DFT results

ωB97M-V//PBE0-D3(BJ) predicts that the gas-phase reaction AlH2(NH2) → AlH + NH3 (remark: not checked against measurements) has an enthalpy of reaction at 298 K of 209.9 kJ/mol, a reaction Gibbs free energy at 298 K and 1 bar of 172 kJ/mol, a reaction Gibbs free energy at 500 K and 1 bar of 146 kJ/mol and a reaction Gibbs free energy at 700 K and 1 bar of 121 kJ/mol. rev-vdW-DF2//PBE0-D3(BJ) gives the gas-phase reaction CH3NCNCH3 → CH3NCN + CH3 an enthalpy of reaction at 298 K of 296.1 kJ/mol. ωB97M-V//ωB97X-D3(BJ) predicts that the gas-phase reaction CH3C(O)OH + cyclo[NHSiH2NHSiH2] → CH3C(O)OSiH2NHSiH2NH2 (second reactant: a molecular model of a silazane ring of two Si; surface modeled: silicon nitride) (remark: not checked against measurements; a structure keeps a stray imaginary mode) has a ΔH_rxn at 298 K of -141.1 kJ/mol, a ΔGr at 1 bar and 100 °C of -85.4 kJ/mol, a ΔGr at 1 bar and 200 °C of -69.9 kJ/mol, a ΔGr at 1 bar and 300 °C of -54.6 kJ/mol and a ΔGr at 1 bar and 400 °C of -39.4 kJ/mol. PW6B95-D3(BJ)//ωB97X-D3(BJ) predicts that the protonolysis reaction MoOCl₄(g) + HI(g) → MoOCl₃I(g) + HCl(g) (remark: the same calculation in ωB97M-V missed its lab check on transition metals' reaction enthalpies) has a ΔH_rxn at 298 K of -5.0 kJ/mol. ωB97M-V//ωB97X-D3(BJ) predicts that the gas-phase reaction HfCp2Cl2 + Si(OH)(NH2)3 → Hf(OSi(NH2)3)CpCl2 + CpH (second reactant: a molecular model of a silanol on nitride; surface modeled: silicon nitride) (remark: not checked against measurements) has a ΔH_rxn at 298 K of -19.1 kJ/mol, a ΔGr at 1 bar and 100 °C of -20.5 kJ/mol, a ΔGr at 1 bar and 200 °C of -19.6 kJ/mol, a ΔGr at 1 bar and 300 °C of -18.5 kJ/mol and a ΔGr at 1 bar and 400 °C of -17.0 kJ/mol. CCSD(T)//PBE0-D3(BJ) gives the gas-phase reaction SiMe3(OiPr) → SiMe3(OH) + propene (remark: not checked against measurements) an enthalpy of reaction at 298 K of 59.2 kJ/mol. PBE0-D3(BJ)//ωB97X-D3(BJ) gives the gas-phase addition MoOCl3 + HCl → Mo(OH)Cl4 (remark: not checked against measurements) a ΔH_rxn at 298 K of -2.3 kJ/mol. ωB97M-V//PBE0-D3(BJ) gives the gas-phase reaction AlH(CH3)F → AlHF + CH3 (remark: not checked against measurements) an enthalpy of reaction at 298 K of 357.8 kJ/mol. r2SCAN-D4//PBE0-D3(BJ) gives the gas-phase reaction Ir(thd)(CO)2 + H2 → IrH(CO)2 + Hthd (thd: 2,2,6,6-tetramethyl-3,5-heptanedionato) (remark: not checked against measurements) an enthalpy of reaction at 298 K of 190.8 kJ/mol. PBE0-D3(BJ)//ωB97X-D3(BJ) predicts that the gas-phase reaction Al(CH3CH(CH3)O)(CH3)2 + Si(NH2)4 → Al(NHSi(NH2)3)(CH3CH(CH3)O)(CH3) + CH4 (second reactant: a molecular model of an amino group; surface modeled: silicon nitride) (remark: not checked against measurements; the new group bends back onto the metal, which a surface may not allow) has a ΔH_rxn at 298 K of -159.0 kJ/mol. ωB97M-V//PBE0-D3(BJ) gives the gas-phase reaction ZnCl(OEt) → ZnCl(OH) + C2H4 (remark: not checked against measurements) an enthalpy of reaction at 298 K of 48.9 kJ/mol, a reaction Gibbs free energy at 298 K and 1 bar of 6 kJ/mol, a reaction Gibbs free energy at 500 K and 1 bar of -25 kJ/mol and a reaction Gibbs free energy at 700 K and 1 bar of -56 kJ/mol. r2SCAN-D4//PBE0-D3(BJ) gives the gas-phase reaction SiH3(NEt2) → SiH3(NHEt) + C2H4 (remark: not checked against measurements) an enthalpy of reaction at 298 K of 75.8 kJ/mol.